| Formula | Space group | Case | Method | Remark | net magnetization [μ_B/atom] |
|---|---|---|---|---|---|
| FePtAs (iron platinum arsenide) | P-62m | on the lattice of FePtP | DFT (PBE) | - | 0.81 |
| NbMnSi (niobium manganese silicide) | P-62m | - | DFT (PBE) | - | 0.25 |
| CrMoN2 (chromium molybdenum nitride) | R-3m | - | r2SCAN meta-GGA | not the ground state | 0.70 |
| Ba3MnSi3 | Cmce | - | DFT (PBE) | - | 0.04 |
| Ti3VO8 (titanium vanadium oxide) | Immm | - | revTPSS | - | 0.08 |
| Re-Ni-Bi compound ReNiBi | F-43m | - | DFT (PBE) | - | 0.93 |
| Eu2Au12As6P | P-3 | - | PBE+U | - | 0.67 |
| CdCoF4 (cadmium cobalt fluoride) | Cmmm | - | mBJ | - | 0.50 |
| wolframite-type nickel tungsten oxide | - | - | revPBE | - | 0.33 |
| CoNiCu | I4mm | - | DFT (PBE) | - | 0.73 |
| titanium(II) bromide | Fm-3m | - | r2SCAN meta-GGA | - | 0.67 |
| Fe-Co-Ni compound Fe3Co2Ni7 | Pmm2 | - | MS2 | - | 1.41 |